First-principles data

Task: estimate the DFT (r2SCAN) result for Bi on Al's site in α-Al2O3 [R-3c] (charge +2, atom: Al with 6 O at 1.81 to 2.08 Å, 2.9 Å from the defect).
Answer: Bader charge of Al (ground state) 2.50 e and change in the Bader charge of Al (from the perfect crystal) -0.01 e

Task: estimate the DFT (r2SCAN) result for a N vacancy defect in wurtzite AlN [P63mc] (charge +3, atom: Al with 3 N at 1.80 to 1.81 Å, 2.3 Å from the defect).
Answer: Bader charge of Al (ground state) 2.32 e and change in the Bader charge of Al (from the perfect crystal) -0.08 e

Task: estimate the r2SCAN on r2SCAN+rVV10 geometries result for a surface Al atom (bonded to 6 Ru and 4 Al, and to Al of the adsorbate; 0.1 Å below the adsorbate-free surface's top heavy atom) beside intact adsorbed AlEt3 on bare RuAl(110) (coverage 1.00 per nm²).
Answer: Bader charge of Al (ground state) 1.78 e and Bader charge of Al (with the core hole, counting its charge) 0.17 e

Task: estimate the r2SCAN on r2SCAN+rVV10 geometries result for an Al atom (bonded to Cl, and to O of the surface) of intact adsorbed AlCl on (101) surface of α-cristobalite SiO2 with a single-silanol density of 4.9 nm⁻² (adsorbate coverage of 0.61 per nm²) (remark: at best metastable, as a reacted form is lower).
Answer: Bader charge of Al (ground state) 0.99 e, Bader charge of Al (with the core hole, counting its charge) 1.43 e and adsorbate's gain of Bader electrons with the core hole (which overstates the charge transfer) 0.30

Task: estimate the r2SCAN on r2SCAN+rVV10 geometries result for a surface Al atom (bonded to 6 Ni and 2 Al, and to O of the adsorbate; 0.2 Å above the adsorbate-free surface's top heavy atom) beside intact adsorbed hexafluoroacetylacetone (enol) on bare NiAl(110) (coverage 1.08 per nm²).
Answer: Bader charge of Al (ground state) 1.83 e and Bader charge of Al (with the core hole, counting its charge) 0.54 e

Q: What does r2SCAN+rVV10 give for Al adatom on a free-standing 1H-WS2 monolayer with a nearest-neighbour S divacancy in the top layer (binding site reached from above the sheet)?
A: The Bader charge of Al is 0.91 e, the Hirshfeld moment of Al is 0.90 μB, the net spin moment is 3 μB and the shortest Al-W distance is 2.71 Å.

Task: estimate the r2SCAN+rVV10 result for Al single atom on free-standing 1L 1H-MoS2 with an opposite-face S divacancy at minimum separation, at 6% biaxial tensile strain (at its final position after adsorption).
Answer: Bader charge of Al 1.16 e, Hirshfeld moment of Al 0.09 μB, net spin moment 1 μB and shortest Al-Mo distance 2.49 Å

Task: estimate the r2SCAN+rVV10 result for one Al atom on free-standing monolayer 1H-WSe2 with one Se vacancy in the upper face (where it lands from above).
Answer: Bader charge of Al 0.92 e, Hirshfeld moment of Al 0.88 μB, net spin moment 3 μB and shortest Al-W distance 2.72 Å